Task: estimate the DFT-HSE06 result for the F-decorated V_O near the interface between the (001) face of monoclinic HfO₂ and amorphous SiO₂ (2.0 Å deep in a-SiO₂, measured from interface 1) (remark: one site in one model; shallow levels aren't counted).
Answer: most stable charge state for EF at the valence band maximum of monoclinic HfO₂ 1 e and q_stable (EF at CBM of m-HfO₂) -1 e